Simulation summary

Formula, Space group, System, Functional, HSE06+TS exfoliation energy [meV Å⁻²]
triclinic Ge2SiH, P1, "scheme: MBD-FI, parts: layers", HSE06+TS (on r2SCAN+rVV10's structures), 23.1